tetragonal Ca2SeF2 (I4/mmm, no. 139) by GGA-PBEsol => m_e* 0.52 m_0
tetragonal TiZnSb (P4/nmm, no. 129) by LDA => atomic volume 18.1 Å3/atom
TaCr2 (Fd-3m), +2% uniaxial strain along [111] by BEEF-vdW => mean density of states in a window of roughly ±0.2 eV centred on E_F 1.040 states/eV per atom, strain energy per atom 3.854 meV per atom, σ (uniaxial, tension positive) 4.677 GPa
CsRb3Pt2H4 (Amm2) by HISS => Debye temperature Θ_D from the average sound velocity 139.5 K
monoclinic Pb6S2Se3Te (P2/m, no. 10) by r²SCAN => a-axis lattice constant 7.552 Å, b 4.361 Å, c 10.69 Å, crystallographic density D_x 7.887 g/cc, mean NN distance 3.049 Å, conventional unit cell angle β 90.09 °
monoclinic PtS2O8 (C2/m, no. 12) by HSE06+D3 => atomic volume 13.5 Å3/atom
monoclinic PdPtAuCu2 (Cm, no. 8), at p = 10 GPa by HSE => computed energy band gap 0.00 eV
tetragonal CdGa2GeAs4 (I-42m, no. 121) by r²SCAN => formation energy per atom -0.30 eV/atom